First-principles data

RPBE//r2SCAN+rVV10 gives the reaction SiH2Cl* → SiH2* + Cl* (decomposition of an adsorbed fragment; the group's Cl moves to a surface Si atom that is three or more bonds from its site, and its Si atom bonds to a surface Si atom that is two bonds from its site) at the two atoms of one dimer (Si-SiH2Cl and Si-Cl) on otherwise clean Si (001)-2×1 surface with +1.5% in-plane lattice strain (2.44 nm² simulation cell) (remark: r2SCAN+rVV10 missed its lab check on barriers; a state with two lone dangling bonds may have a lower, spin-polarized form; the reference surface relaxed to a lower form) an activation energy barrier (E_a) of 0.78 eV and a reverse barrier of 1.08 eV.